Simulation summary

- cadmium fluoride, 2D form: GLLB-SC theoretical lowest direct band-gap energy E_dir 7.301 eV